Calculations on Pb₃S₈Sn in P422 with PBEsol yield a transverse speed of sound in a polycrystal of 2.000 km/s and an elastic Debye temperature of 235.8 K.